First-principles data

At the DFT-HSE06 level, La on Hf's site in a stack of amorphous HfO2 between TiN(001) electrodes (5.4 Å from the electrode's outer plane at interface 1, in the amorphous HfO2, at a site bonded to 6 O, 8.6×10¹³ per cm²) (remark: one site in one model) shows a defect charge q for the Fermi level at that of the electrode of -1 e, a Bader electrons gained by the electrode from the defect of -0.43, a length of the shortest bond formed by the La atom, with O of 2.300 Å and a Bader effective charge of the La atom (negative = electrons gained) of 2.19 e.